1. hexagonal cadmium selenide, boron interstitial: HSE06 hybrid DFT distance from the B atom to its nearest neighbour, Se (charge +3) 1.97 Å, distance from the B atom to its nearest neighbour, Se (charge +1) 2.09 Å
2. H–V pair (neutral atoms, isolated), head-on approach along the lowest potential curve found, at the stated c.m. energy: scalar-relativistic CCSD(T) (remark: not checked against measurements) distance of closest approach (at 1 eV) 1.131 Å, distance of closest approach (at 3 eV) 1.037 Å, distance of closest approach (at 10 eV) 0.852 Å, distance of closest approach (at 30 eV) 0.639 Å, distance of closest approach (at 100 eV) 0.4356 Å, distance of closest approach (at 300 eV) 0.2805 Å